Computed values

MACE-MPA-0 (machine-learned potential) gives V$_{7}$Si [I4/mmm] an elastic constant C$_{44}$ of 49.21 GPa, a ν$_{VRH}$ of 0.376, a polycrystalline longitudinal elastic wave velocity v$_{l}$ of 6.428 km/s, a shear sound speed (polycrystalline) of 2.870 km/s and a θ$_{D}$ from elastic constants of 409.4 K.
MS2 predicts that SrLi$_{2}$Se$_{2}$ [P-3m1] has a calculated maximum gap around the Fermi energy of 3.332 eV and a calculated electronic gap between occupied and empty levels of 3.332 eV.
N12 predicts that Nb$_{8}$B$_{4}$Sn$_{2}$SeS [Imm2] (remark: doubtful: the average over energy may be far from the value at the Fermi level itself, and can even change the other way) has a DOS within ~0.4 eV of E$_{F}$ of 0.421 states/eV per atom.
vdW-DF3-opt1 predicts that a neutral Cu vacancy (V$_{Cu}$) (site 1 of 2) in Cu$_{3}$GeTe$_{4}$ [I-42m] (periodic cell with 32 atoms) has a DOS within ~0.4 eV of E$_{F}$ of 0.488 states/eV per atom.
DFT (PBEsol) gives Sc$_{3}$NO$_{3}$ [P2$_{1}$/m] (remark: without LO-TO splitting) a maximum zone-center phonon frequency (no LO-TO splitting) of 700 1/cm.
DFT (PBEsol) predicts that the (110) surface plane of Ru$_{5}$V$_{4}$Zr [P4/mmm] (8.4 Å thin film) has a calculated VBM–CBM gap of 0.00 eV.
SCAN+rVV10 gives Nb$_{2}$S$_{3}$ [C2/m] a calculated VBM–CBM gap of 0.00 eV.
DFT-LDA predicts that TaScCa2O6 [Fm-3m] has an electron effective mass of 0.51 m₀.
TM predicts that the (100) surface of AuAg2In [I4/mmm] (4.1 Å film) (remark: doubtful) has a vacuum work function of 4.21 eV.
HSE06 hybrid DFT gives a Cd-for-Mg substitution (Cd$_{Mg}$) in ZnPdMgBa [R3m] (1 out of 8) (remark: doubtful: it includes the strain energy of another functional's geometry) a substitution energy of 0.00 eV.
PBEsol+DMFT predicts that Ni$_{4}$Si [I4/m] has a largest lasting magnetic moment of any d shell in the paramagnetic regime of 0.119 Bohr magnetons, a maximum instantaneous local moment of a d shell of 0.999 Bohr magnetons and an effective mass enhancement of 1.534.
HISS gives AlAg$_{2}$KF$_{6}$ [R-3] a calculated maximum gap around the Fermi energy of 5.529 eV and a calculated electronic gap between occupied and empty levels of 5.529 eV.
HSE06 hybrid DFT gives SnZnCs$_{2}$Te$_{2}$Se$_{2}$ [C2] a θ$_{D}$ from elastic constants of 130.4 K.
HSE06 hybrid DFT predicts that neutral interstitial H (H$_{i}$) in zinc metastannate (ZnSnO$_{3}$) [R32] (periodic cell with 40 atoms) has a calculated maximum gap around the Fermi energy of 2.778 eV and a calculated electronic gap between occupied and empty levels of 0.000 eV. When ZnSnO3 (phase not stated) is measured, the band gap is 3.5 eV (1e+20 carriers per cm³).
r2SCAN+rVV10+SOC predicts that the (110) surface plane of PtIrW$_{2}$ [P4/mmm] (7.7 Å thin film) has a vacuum work function of 4.88 eV.
DFT-LDA gives Al4NAs3 [C2] a DOS within ~0.4 eV of E$_{F}$ of 0.149 states/eV per atom.